DFT results

C14H24Ag2F4O4S4 (space group P-1)
functional: r²SCAN+rVV10
atomic volume: 10 A^3/atom